Task: estimate the LAK result for MgTl$_{2}$SiSe$_{4}$(100) surface (I-42m) (4.0 Å film).
Answer: ionization energy 5.90 eV